DFT results

Formula & Space group & Functional & Result \\
\hline
HfNi2ZnAl4 & I4/mmm & r2SCAN & bulk modulus 133 GPa \\
NaCe5S8 & I-4 & r2SCAN & nearest neighbours (Ce–S) 2.85 Å; nearest neighbours (Na–S) 2.92 Å \\
Ti2Ni-type Hf2Rh & - & r2SCAN & states at Fermi level with spin-orbit coupling 0.87 per eV per atom; cohesive energy with spin-orbit coupling 6.41 eV/atom \\
ferroelectric RbH2PO4 & Fdd2 & r2SCAN + SOC & r2SCAN gap with the coupling 6.03 eV \\